Simulation summary

compound; case; method; remark; infrared intensity per cell for polarization perpendicular to the surface [km/mol]
hydroxylated monoclinic HfO2(-111), with 2.3 terminal OH and 2.3 bridging OH per nm²; "band of the O-H stretch of hydrogen-bonded OH bonded to two Hf (the 2nd highest in wavenumber of 3 such; one mode per cell) at the reacting site after the step O-H* + TaCl5 → O-TaCl4* + HCl, 1.3 nm² cell"; r2SCAN+rVV10; "not checked against measurements; the product may have lower forms"; 15